Computed values

compound, symmetry, functional, formation energy per atom [eV per atom]
Al4B4N4SbAs3, P-6m2, PET-MAD-S 1.6+D3(BJ) (machine-learned potential), -0.19